First-principles data

Calculations on CaSc2Te4 [I422] (in the unit cell of CaAl2Te4) with HSE06 yield a calculated energy gap of 1.4 eV.
Calculations on Sc3Cu2Hg [P4/mmm] with HSE12s yield a calculated energy gap of 0.0 eV.
Calculations on C10H16N2O3Se4 [C2/c] (in the unit cell of C10H16N2O3S4) with HSE06+D3(BJ) yield a calculated energy gap of 3.3 eV.
Calculations on Au4Ni3 [Cm] (in the unit cell of Rh4Ni3) with PBEsol yield a calculated energy gap of 0.0 eV.